Sn2Ta2O7 [#15] by r2SCAN+rVV10 -> magnetic moment 0.00 μB per atom
Y5W4Mo2O26 [#2] by r2SCAN+U -> magnetic moment 0.00 μB per atom